Computed values

We ran r2SCAN meta-GGA on CsCl-type CuY and found that its average volume per atom is 20.8 Å3/atom.
We ran PBE0 on monoclinic Ca2CN2F2 in P2_1/m and found that its computed bandgap energy is 5.85 eV.
When tetragonal AuPt2La4 in I-42d is calculated with GGA-PBEsol, the E_form is -0.84 eV per atom.
When V2GeC in P63/mmc is calculated with r2SCAN meta-GGA, the magnetization M is 0.00 Bohr magnetons per atom.
When rhombohedral SnCuHoCl6 in R-3 is calculated with HSE06 hybrid DFT (remark: 4f levels left out), the computed bandgap energy is 4.30 eV.
We ran r2SCAN meta-GGA on cubic CuLi2Ge in F-43m and found that its magnetization M is 0.00 Bohr magnetons per atom.
We ran G0W0 with spin-orbit coupling on orthorhombic cesium nitrate in Pmmn and found that its computed bandgap energy is 7.24 eV.
When orthorhombic NbP3 in Pnma is calculated with GGA-PBEsol, the computed bandgap energy is 0.00 eV.
When orthorhombic Al3Hf2 in Fdd2 is calculated with r2SCAN meta-GGA, the computed bandgap energy is 0.00 eV.
When kesterite CZTSe is calculated with HSE06 hybrid DFT, the computed E_g^dir is 0.78 eV. When Cu2ZnSnSe4 (I-4) is measured, the band gap is 1.0 eV (kesterite, approximate value).
When triclinic ordered K0.5Na0.5SbS2 in P1 is calculated with r2SCAN meta-GGA, the calculated density is 3.19 g/cm³, the energy relative to the most stable decomposition products is 23 meV atom⁻¹ and the cohesion energy is 3.17 eV per atom.
We ran r2SCAN meta-GGA on cubic V3P in Pm-3n and found that its calculated density is 6.27 g/cm³, its energy relative to the most stable decomposition products is 17 meV atom⁻¹, its cohesion energy is 5.07 eV per atom and its density of states at the Fermi energy is 0.41 per eV per atom.